First-principles data

compound; theory; remark; energy of a form that breaks surface bonds, relative to the lowest intact form [eV]
4-atom iron cluster adsorbed on the α-cristobalite SiO2(101) surface bearing 2.4 trimethylsiloxy and 2.4 OH groups per nm²; r2SCAN+rVV10; "this method missed its lab check; reactions weren't searched for, so a lower one may exist"; -0.91
Ni_5 on single-layer MoTe2; r2SCAN+rVV10; "this method missed its lab check; reactions weren't searched for, so a lower one may exist"; -3.55